{"compound": "Ru(10-15) with adsorbed cyclo-CH(O)CHCHCHCH", "method": "rev-vdW-DF2", "sum of net atomic Bader charges over the adsorbate [e]": -0.73, "adsorbate-induced work function change, one adsorbate per 1.35 nm² [eV]": -0.32, "ω_max of the adsorbate (harmonic) [cm-1]": 3097}
{"compound": "W(NtBu)2(NMe2)2 adsorbed on amorphous InGaZnO4 with 6.9 OH per nm²", "system": "coverage 0.43 per nm², intact", "method": "r²SCAN+rVV10", "remark": "partly dissociated, with a bond stretched by over 18%; one small patch, and a learned potential made the glass; the surface is metastable, as it has a lower form; a bond of the surface opens", "adsorbate charge state from Bader charge analysis (net charge, electron gain negative) [e]": 0.09, "shift in the local vacuum level above the surface upon adsorption [eV]": -0.16}
{"compound": "W(CO)6 adsorbed on β-Si3N4(0001) with 6.0 NH2 and 6.0 NH per nm²", "system": "coverage 0.67 per nm², intact", "method": "r²SCAN+rVV10", "remark": "at best metastable, as a reacted form is lower in r2SCAN+rVV10", "adsorbate charge state from Bader charge analysis (net charge, electron gain negative) [e]": -0.03, "shift in the local vacuum level above the surface upon adsorption [eV]": 0.10}
{"compound": "CH3CH2C(O)CHCHCHCHCH/Mo(110) adsorption system", "method": "rev-vdW-DF2", "sum of net atomic Bader charges over the adsorbate [e]": -2.10, "adsorbate-induced work function change, one adsorbate per 1.12 nm² [eV]": -0.70, "ω_max of the adsorbate (harmonic) [cm-1]": 3046}
{"compound": "CH3N on Si-terminated tetragonal WSi2(112)", "method": "rev-vdW-DF2", "sum of net atomic Bader charges over the adsorbate [e]": -1.41, "adsorbate-induced work function change, one adsorbate per 1.24 nm² [eV]": -0.31, "ω_max of the adsorbate (harmonic) [cm-1]": 3000}
{"compound": "AlCl3 adsorbed on zinc-blende ZnS(110), with one H2S for each top Zn, a third of them split into SH and H", "system": "coverage 0.82 per nm², intact", "method": "r²SCAN+rVV10", "adsorbate charge state from Bader charge analysis (net charge, electron gain negative) [e]": -0.02, "shift in the local vacuum level above the surface upon adsorption [eV]": 0.84}
{"compound": "C2H6/freestanding 1L-MoS2 with V_S in the top S plane at a concentration of 1 per 16 sites of that plane", "system": "coverage 0.72 per nm², intact", "method": "r²SCAN+rVV10", "adsorbate charge state from Bader charge analysis (net charge, electron gain negative) [e]": -0.02, "shift in the local vacuum level above the surface upon adsorption [eV]": -0.03}
{"compound": "CF2/diamond(100)-(2×1) with one H on every dimer atom", "system": "coverage 0.99 per nm², intact", "method": "r²SCAN+rVV10", "adsorbate charge state from Bader charge analysis (net charge, electron gain negative) [e]": -0.03, "shift in the local vacuum level above the surface upon adsorption [eV]": 0.09}
{"compound": "ZrCl4 on clean Al(111)", "system": "coverage 0.91 per nm², intact", "method": "r²SCAN+rVV10", "remark": "some Bader basins are ill defined", "adsorbate charge state from Bader charge analysis (net charge, electron gain negative) [e]": -1.01}
{"compound": "H2O adsorbed on bare 4H-SiC(11-20)", "system": "coverage 0.93 per nm², intact", "method": "r²SCAN+rVV10", "remark": "the search probably missed a loosely bound state; at best metastable, as a reacted form is lower in r2SCAN+rVV10", "adsorbate charge state from Bader charge analysis (net charge, electron gain negative) [e]": 0.16, "shift in the local vacuum level above the surface upon adsorption [eV]": -0.34, "adsorbate spin magnetic moment from Hirshfeld partitioning (absolute value) [μB]": 0.03}
{"compound": "CH2NCH* on the Ni-terminated δ-Ni2Si(100) surface (axes b < a < c)", "method": "rev-vdW-DF2", "sum of net atomic Bader charges over the adsorbate [e]": -0.15, "adsorbate-induced work function change, one adsorbate per 1.05 nm² [eV]": -0.32, "ω_max of the adsorbate (harmonic) [cm-1]": 2997}
{"compound": "HfCl4 on the clean TiO2-terminated tetragonal SrTiO3(001) surface", "system": "coverage 0.83 per nm², intact", "method": "r²SCAN+rVV10", "remark": "the real surface's reconstruction is left out", "adsorbate charge state from Bader charge analysis (net charge, electron gain negative) [e]": -0.02, "shift in the local vacuum level above the surface upon adsorption [eV]": 1.23}
{"compound": "SiHN(CH3)2 adsorbed on the Si-terminated NbSi2(10-12) surface", "method": "rev-vdW-DF2", "sum of net atomic Bader charges over the adsorbate [e]": -0.55, "adsorbate-induced work function change, one adsorbate per 1.53 nm² [eV]": -0.57, "ω_max of the adsorbate (harmonic) [cm-1]": 3030}
{"compound": "Ru(C2H5)F4 adsorbed on the Al-terminated RuAl(100) surface", "method": "rev-vdW-DF2", "sum of net atomic Bader charges over the adsorbate [e]": -2.87, "adsorbate-induced work function change, one adsorbate per 1.07 nm² [eV]": 1.19, "ω_max of the adsorbate (harmonic) [cm-1]": 3013}
{"compound": "2,4-pentanedione (enol form) adsorbed on the bare (110) surface of In0.5Ga0.5As", "system": "coverage 0.69 per nm², intact", "method": "r²SCAN+rVV10", "remark": "the alloy is an ordered stand-in", "adsorbate charge state from Bader charge analysis (net charge, electron gain negative) [e]": -0.02, "shift in the local vacuum level above the surface upon adsorption [eV]": -1.04}
{"compound": "CH2C on Al/Sc-terminated Al3Sc(111)", "method": "rev-vdW-DF2", "sum of net atomic Bader charges over the adsorbate [e]": -1.49, "adsorbate-induced work function change, one adsorbate per 1.16 nm² [eV]": -0.19, "ω_max of the adsorbate (harmonic) [cm-1]": 3031}
{"compound": "atomic Cl adsorbed on a free monolayer of h-BN", "system": "coverage 0.74 per nm²", "method": "r²SCAN+rVV10", "adsorbate charge state from Bader charge analysis (net charge, electron gain negative) [e]": -0.30, "shift in the local vacuum level above the surface upon adsorption [eV]": 0.57, "adsorbate spin magnetic moment from Hirshfeld partitioning (absolute value) [μB]": 0.63}
{"compound": "SiMe4 adsorbed on bare Rh(111)", "system": "coverage 1.01 per nm², intact", "method": "r²SCAN+rVV10", "adsorbate charge state from Bader charge analysis (net charge, electron gain negative) [e]": 0.03, "ΔΦ [eV]": -0.74}
{"compound": "C2 adsorbed on N/Ti-terminated TiN(100)", "method": "rev-vdW-DF2", "sum of net atomic Bader charges over the adsorbate [e]": -1.10, "adsorbate-induced work function change, one adsorbate per 1.07 nm² [eV]": 1.13, "ω_max of the adsorbate (harmonic) [cm-1]": 1756}
{"compound": "SiF on Co/Si-terminated CoSi(100)", "method": "rev-vdW-DF2", "sum of net atomic Bader charges over the adsorbate [e]": 0.22, "adsorbate-induced work function change, one adsorbate per 1.17 nm² [eV]": 0.20, "ω_max of the adsorbate (harmonic) [cm-1]": 853}
{"compound": "H2S/fluorinated rutile-TiO2(110) (F_t 5.2 nm⁻², F_br 5.2 nm⁻²)", "system": "coverage 0.87 per nm², intact", "method": "r²SCAN+rVV10", "remark": "the gap nearly closes, so it's sensitive to the cell and method; the surface is metastable, as it has a lower form", "adsorbate charge state from Bader charge analysis (net charge, electron gain negative) [e]": 0.08, "shift in the local vacuum level above the surface upon adsorption [eV]": -0.06}
{"compound": "adsorbed MoCl5 on clean MgO(100)", "system": "coverage 0.71 per nm², intact", "method": "r²SCAN+rVV10", "remark": "a bond of the surface opens", "adsorbate charge state from Bader charge analysis (net charge, electron gain negative) [e]": -0.66, "shift in the local vacuum level above the surface upon adsorption [eV]": 1.35, "adsorbate spin magnetic moment from Hirshfeld partitioning (absolute value) [μB]": 1.04}
{"compound": "Al(CH3CH(CH2)CH3)(EtCp) adsorbed on Al/Ir-terminated IrAl(110)", "method": "rev-vdW-DF2", "sum of net atomic Bader charges over the adsorbate [e]": 0.29, "adsorbate-induced work function change, one adsorbate per 1.79 nm² [eV]": -0.68, "ω_max of the adsorbate (harmonic) [cm-1]": 3065}
{"compound": "N2/Si(110):H, with each top-layer Si bonded to a single H", "system": "coverage 0.80 per nm², intact", "method": "r²SCAN+rVV10", "adsorbate charge state from Bader charge analysis (net charge, electron gain negative) [e]": -0.01, "shift in the local vacuum level above the surface upon adsorption [eV]": -0.01}
{"compound": "SiI3 adsorbed on Si-terminated CoSi2(111)", "method": "rev-vdW-DF2", "remark": "some starts fell apart, so it may be short-lived", "sum of net atomic Bader charges over the adsorbate [e]": -0.08, "adsorbate-induced work function change, one adsorbate per 1.12 nm² [eV]": -0.19, "ω_max of the adsorbate (harmonic) [cm-1]": 344}
{"compound": "CH2C(CH)N adsorbed on Si-terminated hexagonal MoSi2(10-11)", "method": "rev-vdW-DF2", "sum of net atomic Bader charges over the adsorbate [e]": -2.46, "adsorbate-induced work function change, one adsorbate per 1.07 nm² [eV]": -0.33, "ω_max of the adsorbate (harmonic) [cm-1]": 3044}
{"compound": "Pd(acac)2 adsorbed on α-cristobalite SiO2(101) with 4.9 single silanols per nm²", "system": "coverage 0.61 per nm², intact", "method": "r²SCAN+rVV10", "adsorbate charge state from Bader charge analysis (net charge, electron gain negative) [e]": 0.10, "shift in the local vacuum level above the surface upon adsorption [eV]": -0.69}
{"compound": "SiMe3Cl adsorbed on a free monolayer of WS2", "system": "coverage 0.72 per nm², intact", "method": "r²SCAN+rVV10", "adsorbate charge state from Bader charge analysis (net charge, electron gain negative) [e]": 0.00, "shift in the local vacuum level above the surface upon adsorption [eV]": -0.27}
{"compound": "Ti(CH3NCH2)/C54-TiSi2(111) (Si-terminated)", "method": "rev-vdW-DF2", "sum of net atomic Bader charges over the adsorbate [e]": 0.47, "adsorbate-induced work function change, one adsorbate per 1.36 nm² [eV]": -0.51, "ω_max of the adsorbate (harmonic) [cm-1]": 3011}
{"compound": "Si(OEt)4 adsorbed on bare Ir(111)", "system": "coverage 0.98 per nm², intact", "method": "r²SCAN+rVV10", "adsorbate charge state from Bader charge analysis (net charge, electron gain negative) [e]": 0.02, "ΔΦ [eV]": -1.45}
{"compound": "AlCl3 on clean Nb(110)", "system": "coverage 0.81 per nm², intact", "method": "r²SCAN+rVV10", "remark": "at best metastable, as a reacted form is lower in r2SCAN+rVV10", "adsorbate charge state from Bader charge analysis (net charge, electron gain negative) [e]": -0.90, "ΔΦ [eV]": -0.13}
{"compound": "Hf(NH3)F4 on Hf/N-terminated HfN(100)", "method": "rev-vdW-DF2", "remark": "the program warned about an electronic state", "sum of net atomic Bader charges over the adsorbate [e]": -0.67, "adsorbate-induced work function change, one adsorbate per 1.03 nm² [eV]": -1.02, "ω_max of the adsorbate (harmonic) [cm-1]": 3444}